Simulation summary

formula, symmetry, system, method, remark, surface energy [J/m2]
WN2(10-11), P6422, 11.9-Å-thick slab, DFT-HSE06, doubtful: it includes the strain energy of another functional's geometry, 1.70
Al4RhRu3(100), I4/mmm, 6.3-Å-thick slab, DFT-HSE06, doubtful: it includes the strain energy of another functional's geometry, 2.45